Computed values

Formula  System  Theory  Remark  Result
cyclo-C(O)CH2CH2CHCHCH2CH2CH adsorbed on Pt(111)  -  rev-vdW-DF2  -  net Bader charge of the adsorbate -0.01 e; adsorption-induced work function change at a coverage of one adsorbate per 1.29 nm² -1.36 eV; highest harmonic wavenumber of the adsorbate 3038 cm-1
Se1 Zn1  selenium-on-zinc antisite (SeZn), total magnetic moment 0 μB for q = +2 and 1 μB for q = +1  HSE06 + one-dimensional multiphonon theory  the carrier changes its orbital on the way; such values missed their lab check badly, and real capture can be far faster  σ_p(T = 300 K) for direct multiphonon capture of a hole at a defect of charge +1 2.9e-19 cm²; σ_p(T = 150 K) for direct multiphonon capture of a hole at a defect of charge +1 2.7e-21 cm²; σ_p(T = 450 K) for direct multiphonon capture of a hole at a defect of charge +1 1.5e-18 cm²; direct multiphonon rate coefficient for hole capture at T = 300 K into the defect with initial charge q = +1 3.5e-12 cm³/s; E_a(σ_p) near 300 K, q = +1 before capture 0.13 eV
bismuth-doped diamond (Fd-3m, 0.781% of C sites substituted, 1.4×10²¹ cm⁻³)  periodic impurity array (q = 0), undoped r2SCAN latt. params., site sym. -43m  r2SCAN  not checked against measurements  mean nearest-neighbour distance of bismuth 1.933 Å; Bi displacement from the substitutional site 0.00 Å; mean undoped-host bond length at the substitution site 1.541 Å
Ga vacancy near the HfO2/GaAs(110) interface  7.1 Å into GaAs from interface 2, lower (110) face of GaAs against HfO2, site bonded to 4 As  r2SCAN  one site in one model; a metastable level in HSE06; the defect moves or rebonds away from this site; the same calculation in HSE06 missed its lab check  +3/+2 CTL relative to the GaAs VBM 0.07 eV; +1/0 CTL relative to the GaAs VBM 0.28 eV; +1/-1 CTL relative to the GaAs VBM 0.11 eV
amorphous In-Ga-O with In:Ga = 2:1  O atom (bonded to 2 In and 2 Ga; 3.65 Å from the defect) at an O vacancy with one H 2.8 Å away (charge -1; as H on metal; the missing O was bonded to 2 In and 2 Ga; the metals nearest to the vacant site are In at 1.8 Å, Ga at 1.9 Å, In at 2.2 Å, Ga at 2.5 Å and Ga at 3.6 Å)  r2SCAN  such values missed their lab check; a learned potential made the glass; metals trap two of the electrons, and in HSE06 such forms are almost never as stable as charge +1; includes a lasting rearrangement of the glass  nuclear quadrupole coupling constant C_Q of ¹⁷O 3.72 MHz; η (EFG) 0.81
Al(dmap)I2 adsorbed on Al/Cu-terminated η2-CuAl(001) (axes b < c < a)  dmap: 1-dimethylamino-2-propoxide  rev-vdW-DF2  some starts fell apart, so it may be short-lived  d_min(Al–Cu), adsorbate Al to surface Cu 2.35 Å; shortest adsorbate-surface Al-Al bond length 2.84 Å; d_min(O–Al), adsorbate O to surface Al 1.92 Å; d_min(N–Al), adsorbate N to surface Al 2.19 Å; d_min(I–Al), adsorbate I to surface Al 2.81 Å; maximum C-C bond length within the adsorbate 1.53 Å
H3PO4 attack on an Al(OH)2(H2O)-SbH2 cluster representing AlSb with Al–Sb bond rupture in aqueous medium  3 additional explicit water molecules, 1 M etchant, pathway in which the metal first binds the incoming group  ωB97M-V/SMD//B3LYP-D4  this method missed its lab check; includes the metal's uptake of water; the metal may hold too few waters  electronic energy change from the isolated reactants to transition state 2 (Al-Sb bond dissociation) -96.9 kJ/mol; electronic energy of the second intermediate relative to the separated reactants (with the bond broken and a new group other than water on the metal) -140.8 kJ/mol; ΔE(TS3, H transfer) relative to isolated reactants -117.1 kJ/mol
amorphous In-Ga-Zn oxide (In:Ga:Zn = 2:1:1)  O atom (bonded to 2 In and 2 Zn at 1.99 to 2.23 Å), defect-free, quenched sample 8  HSE06 on r2SCAN geometries  such values missed their lab check; a learned potential made the glass; the sign means little, as η is near 1  nuclear quadrupole coupling constant C_Q of ¹⁷O -1.85 MHz